We ran rev-vdW-DF2 on cyclo[CH2CH2CH2CHCH] adsorbed on Co(0001) and found that its zero-point energy change on adsorption is -0.04 eV, its net Bader charge on the adsorbate is -0.37 e, its work function change on adsorption (one adsorbate per 0.85 nm²) is -0.99 eV and its highest harmonic wavenumber of the adsorbate is 2999 cm-1. We ran LAK on r2SCAN geometries on an O atom (bonded to 1 In, 1 Ga and 2 Zn; to 3 Zn without the defect; 2.38 Å from the defect) at interstitial H (charge -1; as H on metal; nearest metals Zn at 1.6 Å, Zn at 1.9 Å, Zn at 2.8 Å, Zn at 3.0 Å and In at 3.1 Å) in In-Ga-Zn oxide (amorphous, 2:1:3 metal atomic ratio) (remark: such values missed their lab check; a learned potential made the glass; the structure isn't a minimum in HSE06; usually not the lowest form at this charge) and found that its quadrupole coupling C_Q of ¹⁷O is -2.80 MHz. We ran r2SCAN with half a core hole on an O atom (neighbours Ga at 1.90 Å (which has 3 O), In at 2.07 Å (5 O), In at 2.33 Å (6 O), In at 2.40 Å (5 O); 2.42 Å from the defect) at an O vacancy (charge 0; the missing O was bonded to 2 In and 1 Ga; nearest metals Ga at 1.6 Å, In at 1.8 Å, In at 1.9 Å, In at 3.1 Å and Ga at 3.3 Å) in In-Ga-Zn oxide (amorphous, 4:2:3 metal atomic ratio) (1 eV broadening, energy scale calibrated to ZnO's measured peak) (remark: such values missed their lab check; a learned potential made the glass) and found that its onset of the O K-edge absorption (where the cross-section reaches 0.25 Mb) is 531.44 eV, its centroid of the O K-edge absorption (over 528 to 548 eV) is 538.40 eV, its peak energy of the O K-edge absorption (1st of 4 peaks) is 533.1 eV, its peak energy of the O K-edge absorption (2nd of 4 peaks) is 536.8 eV, its peak energy of the O K-edge absorption (3rd of 4 peaks) is 538.5 eV and its peak energy of the O K-edge absorption (4th of 4 peaks) is 543.9 eV. We ran DD-RSH-CAM on Ag on W's site in 2H-WS2 in P63/mmc and found that its distance from the Ag atom to its nearest neighbour, S (charge +1) is 2.40 Å, its displacement of the Ag atom from the lattice site (charge +1) is 0.36 Å, its distance from the Ag atom to its nearest neighbour, S (charge 0) is 2.46 Å, its displacement of the Ag atom from the lattice site (charge 0) is 0.15 Å, its distance from the Ag atom to its nearest neighbour, S (charge -1) is 2.45 Å and its displacement of the Ag atom from the lattice site (charge -1) is 0.35 Å. When a Zn atom (bonded to 4 O; 3.39 Å from the defect) at interstitial H (charge +1; as a hydroxyl; nearest metals Ga at 2.4 Å, Zn at 2.6 Å, Ga at 2.6 Å, Ga at 3.1 Å and Zn at 3.1 Å) in a-InGaZnO4 is calculated with r²SCAN (remark: such values missed their lab check; a learned potential made the glass; the sign means little, as η is near 1), the quadrupole coupling C_Q of ⁶⁷Zn is 35.0 MHz and the field-gradient asymmetry η is 0.98. We ran ωB97M-V/C-PCM//B3LYP-D4 on the aqueous cleavage of the Si-C bond of Si(OH)3-CH2SiH3 (a cluster model of SiC or SiCO) by F⁻ with NH4⁺ (3 further explicit waters, etchant at 1 mol/L, its parts already together, associative path) (remark: this method missed its lab check; the change with temperature is unreliable) and found that its log10 of the Eyring rate per bond in s⁻¹ (80 °C, 1 mol/L of preassociated etchant) is -8.6. When solid Zr(C8H16NO)4 (C8H16NO has SMILES CC(C)N=C([O-])C(C)(C)C) (molecular crystal, space group Cc, 2 formula units per primitive cell) is calculated with r2SCAN-D4//rev-vdW-DF2 (remark: the same calculation in rev-vdW-DF2 missed its lab check on differences between like compounds), the static sublimation energy (no vibrations) is 136.3 kJ/mol, the sublimation enthalpy at 298 K is 132.9 kJ/mol and the D4 dispersion part of the static sublimation energy is 104.4 kJ/mol. When the gas-phase formation of Al(C2H5)Cl2 and Al(C2H5)2Cl from AlCl3 and Al(C2H5)3 via ligand exchange is calculated with ωB97X-D3(BJ), the Al-Cl distance (reacting bond in the first reactant) is 2.07 Å, the Al-Cl Mayer bond order (reacting bond in the first reactant) is 1.27, the Hirshfeld charge on the Al in the first reactant is 0.54 e, the Al-C distance (reacting bond in the second reactant) is 1.96 Å, the Al-C Mayer bond order (reacting bond in the second reactant) is 1.03 and the Hirshfeld charge on the Al in the second reactant is 0.57 e. We ran ωB97M-V without VV10//ωB97X-D3(BJ) on gaseous Zn(OiPr) (name: isopropoxozinc) and found that its dipole moment is 1.33 D. We ran r2SCAN+rVV10 on the reaction Ru(tmm)(CO)3 → Ru(tmm)(CO)2* + CO (Ru(tmm)(CO)3 = tricarbonyl(trimethylenemethane)ruthenium) at a full inhibitor layer of benzotriazole (bound by benzotriazole + NH2* → C6H4N3* + NH3; 3.4 per nm²), less one molecule per cell, on amorphous Si3N4 with 4.3 NH2 and 4.3 NH per nm² (1.16 nm² cell) (remark: not checked against measurements; its edge-sharing tetrahedra may be unusually reactive; one patch of a glass that a learned potential made; the slab has a lower form) and found that its reaction energy (from the separated reactants to the adsorbed products) is 0.55 eV and its reaction energy (from the separated reactants to the separated products) is 0.70 eV. When SiGe (space group F-43m) doped with 7.3×10²⁰ cm⁻³ Ga occupying 3.12% of the Si sublattice (ordered alloy, periodic array of neutral dopants, at the undoped r2SCAN lattice, no spin-orbit coupling) is calculated with r²SCAN (remark: not checked against measurements), the calculated band gap of the undoped host is 0.774 eV. When the reaction pyrrole → NC4H4* + H* (by N-H scission) on clean molybdenum (110) surface (1.12 nm² cell) is calculated with rev-vdW-DF2//r2SCAN+rVV10 (remark: not checked against measurements), the reaction energy (from the separated reactants to the adsorbed products, with the surface annealed) is -2.65 eV. We ran ωB97M-V//ωB97X-D3(BJ) on the gas-phase dissociative electron attachment e⁻ + Si(OMe)3(O2CH) → Si(OMe)2(O2CH)⁻ (rearranged) + OCH3 (remark: not checked against measurements) and found that its thermochemical threshold energy at 0 K is 3.17 eV. When gaseous NiCl2(cod) (name: dichloro(1,5-cyclooctadiene)nickel) is calculated with ωB97M-V without VV10//ωB97X-D3(BJ) (remark: not checked against measurements), the mean static electronic polarizability is 21.4 Å³. We ran G0W0@r2SCAN + r2SCAN relaxation energies on W on Ga's site in CuAu-ordered GaAlAs2 in P-4m2 (an ordered alloy) (remark: spin-orbit coupling matters here, and is left out; less sure for a partly filled d or f shell; not converged with the cell's size; not checked against measurements) and found that its transition level above valence band (0/-1) is 1.85 eV. When (Mg, Hf)-codoped w-GaN with Mg on 8.33% and Hf on 8.33% of cation sites ((0001) film at 0% biaxial strain, one quasi-random Ga40Mg4Hf4N48 cell) is calculated with r2SCAN+rVV10, the mean Born effective charge of N (perpendicular to c) is -2.66 e and the mean Born effective charge of N (along c) is -2.83 e.